Formula & Space group & Functional & Result \\
\hline
monoclinic KMo$_{3}$Te$_{9}$ & Cm, no. 8 & r2SCAN+rVV10 & spin polarisation of the current, negative for the minority spin 0.0 %; root-mean-square Fermi velocity 4.65 10⁵ m/s; lowest plasma frequency of any direction 0.38 eV; resistivity times mean free path 71.9 10⁻¹⁶ Ω m²; resistivity times mean free path, along the best axis 29.4 10⁻¹⁶ Ω m²; resistivity times mean free path, along the worst axis 793.8 10⁻¹⁶ Ω m² \\
orthorhombic Li$_{2}$Rh$_{3}$B$_{2}$ & Pbam, no. 55 & r2SCAN+rVV10 & spin polarisation of the current, negative for the minority spin 0.0 %; root-mean-square Fermi velocity 6.15 10⁵ m/s; lowest plasma frequency of any direction 3.57 eV; resistivity times mean free path 22.3 10⁻¹⁶ Ω m²; resistivity times mean free path, along the best axis 18.2 10⁻¹⁶ Ω m²; resistivity times mean free path, along the worst axis 27.2 10⁻¹⁶ Ω m² \\
trigonal SbTe$_{2}$ & P$\bar{3}$m1, no. 164 & r²SCAN & spin polarisation of the current, negative for the minority spin 0.0 %; lowest plasma frequency of any direction 3.88 eV; highest plasma frequency of any direction 4.67 eV; resistivity times mean free path 18.9 10⁻¹⁶ Ω m²; resistivity times mean free path, along the best axis 17.4 10⁻¹⁶ Ω m²; resistivity times mean free path, along the worst axis 22.8 10⁻¹⁶ Ω m² \\
orthorhombic Ca$_{3}$Sn$_{2}$Ge$_{3}$ & Cmcm, no. 63 & r2SCAN+rVV10 & spin polarisation of the current, negative for the minority spin 0.0 %; root-mean-square Fermi velocity 6.03 10⁵ m/s; lowest plasma frequency of any direction 1.44 eV; resistivity times mean free path 18.0 10⁻¹⁶ Ω m²; resistivity times mean free path, along the best axis 10.8 10⁻¹⁶ Ω m²; resistivity times mean free path, along the worst axis 108.7 10⁻¹⁶ Ω m² \\
YRu3Si2 & P6/mmm & r²SCAN & spin polarisation of the current, negative for the minority spin 3 %; lowest plasma frequency of any direction 3.00 eV; highest plasma frequency of any direction 8.45 eV; resistivity times mean free path 10.4 10⁻¹⁶ Ω m²; resistivity times mean free path, along the best axis 5.0 10⁻¹⁶ Ω m²; resistivity times mean free path, along the worst axis 23.0 10⁻¹⁶ Ω m² \\
CsScI3 & #194 & r2SCAN+rVV10 & spin polarisation of the current, negative for the minority spin 0.0 %; root-mean-square Fermi velocity 3.42 10⁵ m/s; lowest plasma frequency of any direction 0.82 eV; resistivity times mean free path 67.6 10⁻¹⁶ Ω m²; resistivity times mean free path, along the best axis 32.8 10⁻¹⁶ Ω m²; resistivity times mean free path, along the worst axis 143.7 10⁻¹⁶ Ω m² \\
hexagonal Zr$_{3}$O & P6$_{3}$22, no. 182 & r2SCAN+rVV10 & spin polarisation of the current, negative for the minority spin 0.0 %; root-mean-square Fermi velocity 2.32 10⁵ m/s; lowest plasma frequency of any direction 1.87 eV; resistivity times mean free path 21.4 10⁻¹⁶ Ω m²; resistivity times mean free path, along the best axis 11.7 10⁻¹⁶ Ω m²; resistivity times mean free path, along the worst axis 36.5 10⁻¹⁶ Ω m² \\
Sr2TlN & Cmcm & r2SCAN+rVV10 & spin polarisation of the current, negative for the minority spin 0.0 %; root-mean-square Fermi velocity 4.33 10⁵ m/s; lowest plasma frequency of any direction 0.83 eV; resistivity times mean free path 30.7 10⁻¹⁶ Ω m²; resistivity times mean free path, along the best axis 16.2 10⁻¹⁶ Ω m²; resistivity times mean free path, along the worst axis 225.2 10⁻¹⁶ Ω m² \\